First-principles data

Compound; Space group; Functional; Remark; Polycrystalline transverse sound velocity [km s⁻¹]; Elastic Debye temperature θ_D [K]
monoclinic CsKScBiTe4; P2/m, monoclinic; PET-MAD-S 1.6 (machine-learned potential); -; 1.808; 179.7
monoclinic Na2Ga2Se3Te; C2, monoclinic; DFT-PBEsol; -; 1.263; 140.6
monoclinic Pt10InGa; C2/m, monoclinic; PET-OMat-S (machine-learned potential); -; 1.579; 211.9
tetragonal Ba2CrNbSO5; I4mm, tetragonal; DFT-PBEsol; not the ground state; 3.455; 470.2
orthorhombic La2RhGe; Amm2, orthorhombic; DFT-HSE06; -; 1.581; 181.1
La6As2SbP3; C2/m; DFT-PBEsol; -; 2.653; 287.7
monoclinic RbLiI2O6; Pm, monoclinic; HSE12s; -; 1.764; 212.3
La3GdY4Bi4; C2/m; SevenNet-0 (machine-learned potential); -; 1.565; 166.5